DFT results

crystal & space group & theory & result \\
\hline
ScPaTe4 & C2/m & r2SCAN+rVV10 & zz component of the Sc electric-field-gradient tensor in its principal axis system -0.197 ×10²¹ V/m²; Sc quadrupolar asymmetry parameter η_Q 0.48; magnitude of C_Q(Sc) 1.05 MHz; Sc NQR frequency ν_NQR (highest line) 0.219 MHz \\
LiLuCu2F8 & I422, no. 97 & r2SCAN+U & zz component of the F electric-field-gradient tensor in its principal axis system 7.39 ×10²¹ V/m²; F quadrupolar asymmetry parameter η_Q 0.47 \\
MnP4O12 & C2/c, no. 15 & r2SCAN+U & zz component of the Mn electric-field-gradient tensor in its principal axis system -3.97 ×10²¹ V/m²; Mn quadrupolar asymmetry parameter η_Q 0.96; magnitude of C_Q(Mn) 31.7 MHz; Mn NQR frequency ν_NQR (highest line) 8.43 MHz \\
Ca2TiPd3Sb4 & P-4m2, no. 115 & DFT-r2SCAN & zz component of the Ca electric-field-gradient tensor in its principal axis system 0.64 ×10²¹ V/m²; Ca quadrupolar asymmetry parameter η_Q 0.64; magnitude of C_Q(Ca) 0.633 MHz; Ca NQR frequency ν_NQR (highest line) 0.130 MHz \\
Hg3Tl6Se2S & C2/m, no. 12 & r2SCAN+rVV10 & zz component of the Se electric-field-gradient tensor in its principal axis system -12.6 ×10²¹ V/m²; Se quadrupolar asymmetry parameter η_Q 0.07; zz component of the S electric-field-gradient tensor in its principal axis system -5.72 ×10²¹ V/m²; S quadrupolar asymmetry parameter η_Q 0.11; magnitude of C_Q(S) 9.60 MHz; S NQR frequency ν_NQR (highest line) 4.81 MHz \\
Fe2HfSb & P6_3/mmc, no. 194 & DFT-r2SCAN & zz component of the Sb electric-field-gradient tensor in its principal axis system 5.76 ×10²¹ V/m²; Sb quadrupolar asymmetry parameter η_Q 0.17; magnitude of C_Q(Sb) 75.6 MHz; Sb NQR frequency ν_NQR (highest line) 22.5 MHz \\
fluor-topaz (Al2SiO4F2) & - & DFT-r2SCAN & zz component of the F electric-field-gradient tensor in its principal axis system 10.3 ×10²¹ V/m²; F quadrupolar asymmetry parameter η_Q 0.13 \\
YMg2Ga & P4/mmm, no. 123 & DFT-r2SCAN & zz component of the Y electric-field-gradient tensor in its principal axis system 4.26 ×10²¹ V/m²; Y quadrupolar asymmetry parameter η_Q 0.00; zz component of the Mg electric-field-gradient tensor in its principal axis system 0.96 ×10²¹ V/m²; Mg quadrupolar asymmetry parameter η_Q 0.48; magnitude of C_Q(Mg) 4.64 MHz; Mg NQR frequency ν_NQR (highest line) 1.33 MHz \\
Ag3TaTe2Se2 & Cmm2 & r2SCAN+rVV10 & zz component of the Se electric-field-gradient tensor in its principal axis system -7.19 ×10²¹ V/m²; Se quadrupolar asymmetry parameter η_Q 0.00 \\
NiRu2Ir3 & P2_1/m, no. 11 & DFT-r2SCAN & zz component of the Ni electric-field-gradient tensor in its principal axis system 1.78 ×10²¹ V/m²; Ni quadrupolar asymmetry parameter η_Q 0.49; magnitude of C_Q(Ni) 6.97 MHz; Ni NQR frequency ν_NQR (highest line) 3.62 MHz \\
Sr2Pd3InGa4 & P-4m2, no. 115 & DFT-r2SCAN & zz component of the Sr electric-field-gradient tensor in its principal axis system 2.30 ×10²¹ V/m²; Sr quadrupolar asymmetry parameter η_Q 0.50; magnitude of C_Q(Sr) 17.0 MHz; Sr NQR frequency ν_NQR (highest line) 2.77 MHz; zz component of the In electric-field-gradient tensor in its principal axis system -5.19 ×10²¹ V/m²; In quadrupolar asymmetry parameter η_Q 0.00 \\
lithium triflate & P2_1/c, no. 14 & r2SCAN+rVV10 & zz component of the S electric-field-gradient tensor in its principal axis system 1.03 ×10²¹ V/m²; S quadrupolar asymmetry parameter η_Q 0.89; magnitude of C_Q(S) 1.73 MHz; S NQR frequency ν_NQR (highest line) 0.971 MHz \\
MgCo2Ga & P4/mmm, no. 123 & DFT-r2SCAN & zz component of the Mg electric-field-gradient tensor in its principal axis system 0.45 ×10²¹ V/m²; Mg quadrupolar asymmetry parameter η_Q 0.43; magnitude of C_Q(Mg) 2.18 MHz; Mg NQR frequency ν_NQR (highest line) 0.632 MHz; zz component of the Co electric-field-gradient tensor in its principal axis system -1.53 ×10²¹ V/m²; Co quadrupolar asymmetry parameter η_Q 0.86 \\
BaTi6O12 & C2/m & r2SCAN+U & zz component of the Ba electric-field-gradient tensor in its principal axis system 14.8 ×10²¹ V/m²; Ba quadrupolar asymmetry parameter η_Q 0.04; magnitude of C_Q(Ba) 84.4 MHz; Ba NQR frequency ν_NQR (highest line) 42.2 MHz \\
Y6AgGe2S14 & P1, no. 1 & DFT-r2SCAN & zz component of the Ag electric-field-gradient tensor in its principal axis system -5.78 ×10²¹ V/m²; Ag quadrupolar asymmetry parameter η_Q 0.32 \\
Sr3IrAg & C2/m, no. 12 & DFT-r2SCAN & zz component of the Ag electric-field-gradient tensor in its principal axis system -6.52 ×10²¹ V/m²; Ag quadrupolar asymmetry parameter η_Q 0.06 \\